Computed values

formula; symmetry; case; functional; remark; result
Ga3Al3N2P4; Cm; -1.6% isotropic strain within the (010) plane; DFT-LDA; -; "energy relative to the unstrained cell 5.734 meV/atom; mean in-plane stress, positive in tension -3.453 GPa"
BiSb3S3Te3; R3m; -1% uniaxial strain along [100]; PBE+D3(BJ); -; "energy relative to the unstrained cell 0.461 meV/atom; uniaxial stress, positive in tension -0.548 GPa"
CdZnSSe; P3m1; -1.5% biaxial strain in the (11-20) plane; Stillinger-Weber (force field); -; "energy relative to the unstrained cell 4.707 meV/atom; mean in-plane stress, positive in tension -2.130 GPa"
KCdSb; P4/nmm; -2% isotropic strain within the (001) plane; DFT (r2SCAN); -; "energy relative to the unstrained cell 5.130 meV/atom; mean in-plane stress, positive in tension -1.229 GPa"
CoZnSiO4; Imma; -1% isotropic strain within the (100) plane; rigid-ion Morse (force field); -; "energy relative to the unstrained cell 2.198 meV/atom; mean in-plane stress, positive in tension -3.599 GPa"
Ta3Nb3CN2; P3m1; -0.75% isotropic strain within the (0001) plane; MACE-MPA-0 (machine-learned potential); -; "energy relative to the unstrained cell 2.037 meV/atom; mean in-plane stress, positive in tension -3.232 GPa"
SiCO4; P2; (010) plane strained biaxially by -3.6%, remaining dimensions unchanged; CHGNet 0.3.0 (machine-learned potential); -; "energy relative to the unstrained cell 19.61 meV/atom; mean in-plane stress, positive in tension -9.198 GPa"
sapphire (Al2O3); -; -2.4% isotropic strain within the (0001) plane; rigid-ion Morse (force field); -; "energy relative to the unstrained cell 18.82 meV/atom; mean in-plane stress, positive in tension -15.60 GPa"
ordered Ge0.5Si0.5O2; P63; +3% axial strain in the [0001] direction; rigid-ion Morse (force field); doubtful; "energy relative to the unstrained cell 8.443 meV/atom; uniaxial stress, positive in tension 4.840 GPa"
chalcopyrite CuGaSe2; -; -1% axial strain in the [110] direction; DFT (PBEsol); -; "energy relative to the unstrained cell 0.578 meV/atom; uniaxial stress, positive in tension -0.867 GPa"
GaAlPAs; R3m; -0.5% isotropic strain within the (11-20) plane; DFT (PBEsol); -; "energy relative to the unstrained cell 0.586 meV/atom; mean in-plane stress, positive in tension -0.813 GPa"
BeIBr; Ima2; -2.4% isotropic strain within the (001) plane; PBE+D3(BJ); -; "energy relative to the unstrained cell 2.760 meV/atom; mean in-plane stress, positive in tension -0.628 GPa"
ordered Mg0.5Zn0.5Te; P-4m2; (001) plane strained biaxially by +3%, remaining dimensions unchanged; DFT (PBE); -; "energy relative to the unstrained cell 13.32 meV/atom; mean in-plane stress, positive in tension 2.193 GPa"
CdHgTe2; R3m; -0.5% uniaxial strain along [1-100]; Stillinger-Weber (force field); -; "energy relative to the unstrained cell 0.121 meV/atom; uniaxial stress, positive in tension -0.232 GPa"
AlCu; P21/m; +1% isotropic strain within the (010) plane; DFT (PBEsol); doubtful; energy relative to the unstrained cell 1.622 meV/atom
YAuO2; P63/mmc; +1.5% isotropic strain within the (0001) plane; MACE-MPA-0 (machine-learned potential); -; "energy relative to the unstrained cell 4.570 meV/atom; mean in-plane stress, positive in tension 2.836 GPa"